Calculated properties

Compound  Symmetry  Case  Theory  Result
VTaC₂  C2/m, no. 12  -  HSE  N(E) within ~0.4 eV of E_F 0.332 states/eV per atom
Ba₅SrMg₄  P4/mmm, no. 123  -  r2SCAN+D3(BJ)  N(E) within ~0.4 eV of E_F 0.999 states/eV per atom
Pt  Fm-3m  Nb substituting for Pt, 12.5% Nb  HSE12s  N(E) within ~0.4 eV of E_F 0.706 states/eV per atom
Co2AuS4  I41/amd  -  r2SCAN+rVV10  N(E) within ~0.4 eV of E_F 0.418 states/eV per atom
Sc₃RuGa₃Ge₂  P31m, no. 157  Lu_Sc defect, 1 of 9 replaced  HSE  N(E) within ~0.4 eV of E_F 0.182 states/eV per atom
tetragonal Fe2B  I4/mcm  Pb substituting for Fe, 1 in 16  HISS  N(E) within ~0.4 eV of E_F 0.214 states/eV per atom; DOS spin polarization near E_F -16.42 %; net magnetic moment of the simulation cell (spin only) 40.21 Bohr magnetons; highest spin moment of any atom 3.057 Bohr magnetons
V5Pd  Cmmm  -  GGA-PBEsol  N(E) within ~0.4 eV of E_F 1.033 states/eV per atom
Pd₆NiCu  P4/mmm, no. 123  Al_Ni defect, 1 of 4 replaced  r2SCAN+rVV10  N(E) within ~0.4 eV of E_F 1.034 states/eV per atom; DOS spin polarization near E_F -28.33 %; net magnetic moment of the simulation cell (spin only) 6.927 Bohr magnetons; highest spin moment of any atom 1.054 Bohr magnetons